Simulation summary

When trigonal SnGeTe3 (#162) (-3% (0001) biaxial strain) is calculated with DFT-HSE06, the calculated E_gap is 0.0 eV.
When HfGeO4 (C2/m) (on the lattice of TiGeO4) is calculated with DFT-r2SCAN, the calculated E_gap is 4.3 eV.
When CaTiP2O8 (C2/m) is calculated with r²SCAN+rVV10, the calculated E_gap is 2.8 eV.
We ran DFT-HSE06 on tetragonal BaMnSb2 (#129) and found that its calculated E_gap is 0.0 eV.